Calculated properties

MnGa2Se4 in I-42m, tetragonal / r²SCAN / square root of the per-axis mean-square displacement (MSD) of Mn at 0 K 0.051 Å / square root of the per-axis mean-square displacement (MSD) of Ga at 0 K 0.045 Å / square root of the per-axis mean-square displacement (MSD) of Se at 0 K 0.044 Å
beta-HfNBr in R-3m / r²SCAN+rVV10 / mean vibrational wavenumber of the Hf sublattice 157 cm⁻¹ / mean vibrational wavenumber of the N sublattice 568 cm⁻¹ / mean vibrational wavenumber of the Br sublattice 131 cm⁻¹
Ca3InN3 in Cmcm / r²SCAN / root mean square displacement (RMSD) of Ca along the crystallographic a axis at 298 K 0.082 Å / root mean square displacement (RMSD) of Ca along the crystallographic b axis at 298 K 0.088 Å / r.m.s. amplitude of thermal vibration of Ca along the c-axis at T = 298 K 0.080 Å / root mean square displacement (RMSD) of In along the crystallographic a axis at 298 K 0.074 Å / root mean square displacement (RMSD) of In along the crystallographic b axis at 298 K 0.079 Å / r.m.s. amplitude of thermal vibration of In along the c-axis at T = 298 K 0.085 Å
Tl3ScF6 in Fm-3m, holes / HSE06 + SOC / thermopower at 900 K for a doping level of 1e+18 cm⁻³ 784 uV/K / thermopower at 900 K for a doping level of 1e+19 cm⁻³ 585 uV/K / thermopower at 900 K for a doping level of 1e+20 cm⁻³ 387 uV/K / thermopower at 900 K for a doping level of 1e+21 cm⁻³ 187 uV/K
Sr2Pd3O8 in C2/m, monoclinic / r²SCAN / phonon cutoff frequency 655 cm⁻¹ / highest LO phonon frequency at Γ 655 cm⁻¹ / average phonon frequency ⟨ω⟩ 358 cm⁻¹ / Debye temperature Θ_D based on the mean phonon frequency ⟨ω⟩ 688 K / largest phonon band gap 23 cm⁻¹ / zero-point energy 66.7 meV per atom
Cd2ZnTe3 in Cc / r²SCAN + SOC / σ/τ (undoped, best-conducting axis, 600 K) 6.3e-05 ×10¹⁸ per Ω m s / σ/τ (undoped, best-conducting axis, 900 K) 0.0043 ×10¹⁸ per Ω m s / σ_2/τ (undoped, 600 K) 6.3e-05 ×10¹⁸ per Ω m s / σ_2/τ (undoped, 900 K) 0.0043 ×10¹⁸ per Ω m s / smallest principal value of intrinsic σ/τ at 600 K 6.3e-05 ×10¹⁸ per Ω m s / smallest principal value of intrinsic σ/τ at 900 K 0.0043 ×10¹⁸ per Ω m s
Ca5P3F in P63/mcm / HSE06 + SOC / intrinsic carrier concentration at 900 K 1.7e+16 cm^-3
ZnScInS4 in Imma, orthorhombic / r²SCAN / convex hull distance ΔE_hull 20 meV per atom / cohesive energy (E_coh) 4.14 eV per atom / calculated density 3.97 g/cc
Zn3SeS2 in Cc, monoclinic / r²SCAN / second-order elastic constant C46 -12.5 GPa
Hg2SnSiP4 in I-4, tetragonal / r²SCAN / maximum longitudinal piezoelectric coefficient e_33* 0.13 C m⁻² / maximum d_33 over all directions 1.3 pC/N / largest shear piezoelectric modulus d 5.1 pC/N / hydrostatic piezoelectric strain coefficient (magnitude) 0.0 pC/N / longitudinal g_max 8.2 mV m/N / square of the maximum thickness-mode electromechanical coupling factor 0.1 %
ZnGa2TeSe3 in P1, at 600 K / r²SCAN+rVV10 / 100 × F_cubic/F_harmonic at classical thermal displacements 26 / four-phonon scattering as a percentage of all scattering of heat-carrying phonons 14 / wave-like tunneling share of κ_L in percent 3
β-GaTe, conduction-band electrons / r²SCAN + SOC (remark: The undoped crystal's own electrons and holes change the coefficient by 10 μV/K or more up to 10¹⁸ per cm³ at 600 K and up to 10¹⁹ at 900 K, and the second set's often at heavier doping and lower temperature too. Those values hang on the gap, and on giving electrons and holes the same relaxation time. r2SCAN usually makes a gap too narrow. HSE06 gives these bands a gap of 0.78 eV) / maximum power factor divided by relaxation time at 300 K 7.0 ×10¹⁰ W/(m K² s) / maximum power factor divided by relaxation time at 600 K 20 ×10¹⁰ W/(m K² s) / maximum power factor divided by relaxation time at 900 K 33 ×10¹⁰ W/(m K² s)